| Compound | Symmetry | Case | Method | Ionization potential (IP) [eV] |
|---|---|---|---|---|
| InSb | - | (110) thin film, approximately 9 Å thick | PBEsol | 4.63 |
| t-ZrO2 | - | (100) surface, film thickness 3.6 Å | HSE06@PBE | 7.29 |
| ZrGeO4 | I41/a, No. 88 | (001) surface, film thickness 10.7 Å | PBE | 7.50 |
| antifluorite Li2Te | - | (111) surface, film thickness 11.2 Å | HSE06@PBE | 4.97 |